Calculated properties

According to r2SCAN on HSE06 geometries, the complex formed by substitutional Cl on the O site and substitutional Zr on the Al site in alpha-Al₂O₃ (charge +1, spin 1/2, about C1 symmetry, nucleus: Al with 6 O at 1.80 to 1.99 Å, 3.18 Å from the atom with the most spin) (remark: the isotropic part lacks core polarization) has an isotropic hyperfine parameter a for ²⁷Al of 14.8 MHz and a b(²⁷Al) = (A_∥ − A_iso)/2 of 0.79 MHz.
At the HISS level, the complex formed by substitutional F on the N site and substitutional Mn on the Ga site in GaN (N↑ − N↓ equivalent to 4 μB at q = 0 and 5 μB at q = -1) (remark: one charge is never the lowest (negative U); may be a broken-symmetry spin state; it has rearranged away from the named sites) shows a configuration coordinate displacement ΔQ for the 0/-1 transition of 5.27 amu^½ Å and a largest atom displacement on changing charge state, 0/-1 of 0.57 Å.
According to DD-r2SCAN, the complex formed by substitutional Al on the Si site and a C self-interstitial in 4H-SiC (lowest formation energy configuration for each q) (remark: not checked against measurements) has a lowest of the three principal elastic dipole components, charge -1, Fermi level pinned to the VBM (positive = lattice dilation) of 13.0 eV, an elastic dipole tensor, middle principal component, q = -1, E_F at VBM, positive if the defect expands the lattice of 19.8 eV and a highest elastic dipole principal value for the defect with charge -1, Fermi level at the top of the valence band (expansion positive) of 30.5 eV.
According to DD-PBE0 on HSE06 geometries, the complex formed by substitutional Sr on the Hf site and interstitial H in HfO₂ in Pca2₁ (charge 0, spin 1/2, about C1 symmetry, nucleus: Hf with 7 O at 2.01 to 2.32 Å, 2.09 Å from the atom with the most spin) (remark: this charge is never the stable one; the electron may be partly the host's own) has a N↑ − N↓ in the atom's Voronoi cell of -0.011 electrons.
According to hybrid DFT (HSE06), substitutional Rh on the Ga site in β-Ga₂O₃ in C2/m (charge +2, spin 1, on the Ga site with 6 O at a mean 2.00 Å, about Cs symmetry, nucleus: Rh with 6 O at 1.91 to 2.01 Å, part of the defect and with the most spin) (remark: transition-metal guests' couplings missed their lab check; the orbital term is left out, and may be large) has a smallest-magnitude principal value of the ¹⁰³Rh hyperfine tensor of 15.6 MHz, a middle-magnitude eigenvalue of the ¹⁰³Rh hyperfine tensor A of 45.2 MHz, a largest-magnitude principal value of the ¹⁰³Rh hyperfine tensor of 46.7 MHz and a core-polarization part of the isotropic ¹⁰³Rh hyperfine coupling of 11.8 MHz.
At the PBEsol on r2SCAN geometries level, iridium interstitial in amorphous TiSi₂O₆ (q = +1, mean over supercells) (remark: not checked against measurements; a learned potential made the glass; a lower path may be missing) shows a barrier for 10 Å migration out of its deepest site of 2.35 eV.
According to r2SCAN with HSE06 band edges, interstitial Pd in α-TeO₂ (remark: a lower state may be missing; less sure for a partly filled d or f shell; the host's gap may be too narrow) has a (2+/+) thermodynamic transition level above the valence band edge of 1.92 eV, a (2+/+) thermodynamic transition level below the conduction band edge of 2.25 eV, a (+/0) thermodynamic transition level above the valence band edge of 2.17 eV and a donor ionization energy (+/0) of 2.00 eV.
At the LAK on r2SCAN geometries level, an O atom (bonded to 3 Ga at 1.90 to 1.98 Å) in amorphous Ga-Zn-O with Ga:Zn = 5:1 (sample 6, generated by quenching, no defect introduced) (remark: such values missed their lab check; a learned potential made the glass) shows a ¹⁷O QCC (C_Q) of 3.19 MHz.
At the hybrid DFT (HSE06) level, substitutional Au on the Ti site in tetragonal SrTiO₃ in I4/mcm (charge -2, spin 1/2, about C1 symmetry, nucleus: Ti with 6 O at 1.84 to 2.09 Å, 3.92 Å from the atom with the most spin) (remark: hardly checked against measurements for such a metal; this charge is never the stable one; some of the distortion may be the host's own) shows an isotropic hyperfine parameter a for ⁴⁷Ti of -6.86 MHz and a ⁴⁷Ti anisotropic hyperfine coupling b (A∥ = a + 2b) of -1.41 MHz.
At the RPBE level, La at the coincidence interface of Cu(111) with bcc Ta(110) (Γ = 1/0.78 atoms/nm², 14:10 interface supercell, twisted by 10.2°, Ta lattice strained 3.1% and -2.7%) (remark: the same calculation in r2SCAN missed its lab check; an idealized interface, with no sites tried inside the Ta; the conductor would break within itself first) shows a Δ(2γ_int) per solute atom in the Rice-Wang model, solute on the Cu fracture surface (negative = embrittling) of -1.53 eV.
At the r2SCAN+rVV10 on rescaled r2SCAN geometries level, interstitial Br in IrSi in Pnma (ground-state site, Br source gas: Br₂) (remark: not checked against measurements; the lowest interstitial has a host atom off its site, which may take a high barrier to reach; the small cell strains the interstitial, raising its energy) shows a solution energy E_sol excluding zero-point energy of 5.73 eV and a dissolution energy with r2SCAN zero-point correction of 5.75 eV.
At the rev-vdW-DF2 level, the reaction Hf(CH3O)(MeCp)* → Hf(MeCp)* + CH3O* on Si-terminated HfSi(210) (axes b < c < a) (remark: this method missed its lab check) shows a forward activation barrier from the adsorbed reactant of 1.70 eV.